NiS2O6F2 (R-3, no. 148) | r²SCAN+U+rVV10 (remark: the magnetic order is undecided) | maximum local magnetic moment 1.75 μ_B | saturation magnetization 0.17 T | min(E_non-FM) − EFM 0.0 meV per magnetic atom
Pd3Sb (Pmma) | r2SCAN | heat of formation -0.4 eV per atom